Compound, Case, Method, Remark, Result
"InP(001)-(2×2), H-covered", "reaction SiH4(g) + H* → SiH3* + H2(g) (exchange with a surface group; the molecule's H atom bonds to the surface group's H atom, and the rest of the molecule stays on the surface) at a surface P atom, 1 H/dimer, cell area 1.39 nm²", r²SCAN+rVV10, not checked against measurements, "activation barrier (from the adsorbed state) 1.39 eV; transition-state energy (relative to the separated reactants) 1.10 eV; reverse barrier (from the adsorbed products) 1.26 eV; overall barrier (largest rise from any state to a later one, desorption included) 1.39 eV"
bare wz-ZnO(10-10), "ligand transfer O* + GeF4 → O-GeF3* + F*, which hands F to a top Zn atom (originally bonded to 3 O), A = 1.34 nm² per surface cell", rev-vdW-DF2//r²SCAN+rVV10, not checked against measurements; a higher saddle may lie on the way; the saddle covers only a later part of the step, activation barrier (from the adsorbed state) 0.69 eV; transition-state energy (relative to the separated reactants) -1.44 eV
"hydroxylated monoclinic HfO2(-111), with 2.3 terminal OH and 2.3 bridging OH per nm²", "reaction W(CO)6 → W(CO)5* + CO (neutral ligand's displacement), 1.31 nm² cell", HSE06-D3(BJ)//r²SCAN+rVV10, not checked against measurements; a more strongly bound state lies off this path; the barrier may be largely the molecule's release from another site, "activation barrier (from the adsorbed state) 1.39 eV; overall barrier (largest rise from any state to a later one, desorption included) 1.39 eV"
hydroxylated rutile-SnO2(110) carrying 4.7 terminal OH nm⁻² and 4.7 bridging OH nm⁻², "reaction O-H* + Si2Cl6 → O-Si(SiCl3)Cl2* + HCl (first ligand exchange; SiCl3 = trichlorosilyl), lateral cell area of 1.29 nm²", rev-vdW-DF2//r²SCAN+rVV10, r2SCAN+rVV10 missed its lab check on barriers; a barrierless path may exist; sensitive to the slab's thickness, "activation barrier (from the adsorbed state) 0.43 eV; transition-state energy (relative to the separated reactants) 0.03 eV; reverse barrier (from the adsorbed products) 0.52 eV; overall barrier (largest rise from any state to a later one, desorption included) 0.43 eV"